Calculated properties

At the PW91 level, P substituting for Te in Cd2STe in P-4m2 (1 in 8) (remark: doubtful: it includes the strain energy of another functional's geometry) shows a substitution energy E_sub of 1.44 eV.